r²SCAN+SOC predicts that Ba₄GeAs₄ (P4₂/nmc) has a r2SCAN gap with the coupling of 0.42 eV. DFT-r2SCAN gives MgAgSb (F-43m) an elastic constant (C11) of 72.1 GPa, an elastic constant (C12) of 45.7 GPa and an elastic constant (C44) of 24.4 GPa. DFT-r2SCAN gives Y₂PtCu (P2₁/m) an absorption of a small sphere in water (400 to 700 nm) of 26 μm²/μm³ and an absorption of a small sphere in water (700 to 1350 nm) of 5.8 μm²/μm³. DFT-r2SCAN gives GdAl3 (R-3m) a largest spin moment within a sphere of 7.17 μB. DFT-r2SCAN predicts that NiRuAs₄ (P2/m) has an electrons per atom (filled shells, As 4p) of 3.4 and a band centre from the Fermi level (filled shells, As 4p) of -3.99 eV. DFT-r2SCAN predicts that TiIr2 (Cmmm) has an energy of formation of -0.85 eV/atom. DFT-r2SCAN gives ordered PbTe₀.₈Se₀.₂ (I4/mmm) a r2SCAN gap without the coupling of 0.74 eV. DFT-HSE06 predicts that KTlHgF₆ (P312) has a calculated least direct gap of 4.30 eV, a calculated band gap with spin-orbit coupling of 4.04 eV and a calculated least direct gap with spin-orbit coupling of 4.15 eV. DFT-r2SCAN gives InAl₂N₃ (Cc) an electron mass (at 12° from the normal to the bc plane) of 0.25 m_e, an electron mass (along b) of 0.26 m_e and an electron mass (at 12° from c) of 0.27 m_e. r²SCAN shifted to the HSE06 gap gives SnTc(PO₄)₂ (C2/m) a refractive index at 589 nm (at 23° from a) of 1.99, a refractive index at 589 nm (at 23° from b) of 2.00 and a refractive index at 589 nm (along c) of 2.14. r²SCAN+rVV10 predicts that Rb₂NaTlCl₆ (P2₁/c) has an electrons per atom (filled shells, Rb 4p) of 6.0, a band centre from the valence band top (filled shells, Rb 4p) of -8.15 eV, an electrons per atom (filled shells, Tl 6s) of 1.0, a band centre from the valence band top (filled shells, Tl 6s) of -5.48 eV, an electrons per atom (filled shells, Tl 6p) of 1.3 and an electrons per atom (filled shells, Cl 3p) of 5.6. DFT-r2SCAN predicts that Ra(OH)₂·H₂O (P2₁/m) has an energy of formation of -1.58 eV/atom.